First-principles data

Compound, Symmetry, Functional, Spectral width of the indefinite-permittivity range [eV], Absorptive part ε_2 of the interband dielectric function averaged from 800 to 2500 nm
Ca3Rh7B2, R-3m, DFT (r2SCAN), 0.00, 57
orthorhombic Ir1 Nb5, "Cmmm, #65", DFT (r2SCAN), 0.00, 61
hexagonal Ge1 Rh3 Zr2, "P6₃/mmc, #194", DFT (r2SCAN), 0.00, 45
rhombohedral Ca2 In1 Mg3, "R3̄m, #166", DFT (r2SCAN), 0.00, 37
tetragonal Bi2 In1 La1, "P4/mmm, #123", r2SCAN+rVV10, 0.00, 41
hexagonal Pd1 Y1 Zn1, "P6̄2m, #189", DFT (r2SCAN), 0.00, 45
Hf3Ni8Cu, R3m, DFT (r2SCAN), 0.00, 52
orthorhombic Ni1 Pt1 Zn2, "Pmmn, #59", DFT (r2SCAN), 0.00, 19
orthorhombic In3 Ni2 Y1, "Cmcm, #63", DFT (r2SCAN), 0.00, 38
tetragonal Ca2 Ga1 Ni3 Si4, "P4̄m2, #115", DFT (r2SCAN), 0.00, 29
rhombohedral Ga2 Pd1 Pt2, "R3̄m, #166", DFT (r2SCAN), 0.00, 26
Pt2AgAu9, P4/mmm, DFT (r2SCAN), 0.00, 28
tetragonal As2 Sb1 Zr5, "I4/mcm, #140", DFT (r2SCAN), 0.00, 41
hexagonal As4 Mg1 Pd6, "P6̄m2, #187", DFT (r2SCAN), 0.00, 48
hexagonal Co1 Rh3, "P6₃/mmc, #194", DFT (r2SCAN), 0.00, 77
orthorhombic N1 Nb3 P1, "Cmcm, #63", DFT (r2SCAN), 0.00, 63